Computed values

Ba₂SSe₃ (P1) by PET-MAD-S 1.6 (machine-learned potential) -> transverse wave speed cT in a polycrystalline solid 1.633 km/s, ΘD (elastic) 170.5 K
BiCrO3 (R32), neutral O vacancy (2-fold site), 30-atom cell by GGA-PBE -> average outward displacement of the defect's nearest neighbors 0.241 Å, maximum displacement of a host atom from its unrelaxed position 0.260 Å
hexagonal La₂O₃, (101̄1) face, 8.9 Å film by HSE06@PBE -> ionization potential (IP) 3.44 eV
AgAl (P2/m), (100) surface, 13.5 Å film by PET-MAD-S 1.6 (machine-learned potential) -> E_surf 1.05 J m⁻²
InN₂Sc (P3̄m1), tin-on-indium substitution (SnIn) (site 2 of 2), 1 in 9 by LDA -> ΔE_sub 0.35 eV
rock salt CdS, neutral missing sulfur atom (VS), 32-atom cell by GGA-PBEsol -> average outward displacement of the defect's nearest neighbors 0.076 Å, maximum displacement of a host atom from its unrelaxed position 0.076 Å
In₂SSe (R3m), two-dimensional crystal, 2 layers by PBE+D3(BJ) -> computed smallest direct gap 1.256 eV
CdO₃Sn (Pnma), (001) face, 5.6 Å film by r2SCAN+D3(BJ) -> conduction band minimum below the vacuum level 5.23 eV
GeSc₂Se₂Te₂ (R3m), neutral selenium-on-germanium antisite (SeGe), 28-atom cell, from the pure elements by LDA (remark: doubtful: it includes the strain energy of another functional's geometry) -> formation enthalpy 0.61 eV
Ba₂BiCl₂O₄Sb (Amm2), neutral missing chlorine atom (VCl) (21-fold site), 30-atom cell by r2SCAN+D4 -> computed largest Eg near the Fermi energy 2.448 eV, computed energy of the lowest unoccupied state relative to the highest occupied state 0.579 eV
S₂W, chlorine-on-sulfur substitution (ClS) in a sheet, 1 in 24 by RPBE (remark: doubtful) -> work function φ 3.83 eV
CoCuAl (F-43m), (110) surface, 7.8 Å film by GGA-PBE -> average DOS within approximately ±0.2 eV of the Fermi level 0.843 states/eV per atom, degree of spin polarisation around EF -33.81 %, maximum spin magnetic moment on a single atom 1.334 μ_B
Cu₆P₅Sr₂ (I4/mmm), arsenic-on-phosphorus substitution (AsP) (site 3 of 3), 10% As by GGA-PBE -> average DOS within approximately ±0.4 eV of the Fermi level 0.232 states/eV per atom
Cr₂GeSnTe₆, two-dimensional crystal by HSE -> maximum spin magnetic moment on a single atom 3.384 μ_B
GaAlSbAs (P3m1) by GGA-PBE (remark: doubtful: it includes the strain energy of another functional's geometry) -> alloy formation enthalpy from the P3m1 parent compounds GaAlSb₂ and GaAlAs₂ 18.35 meV per atom
K₃NbSe₄ (R3c) by r²SCAN -> heat of formation -1.32 eV atom⁻¹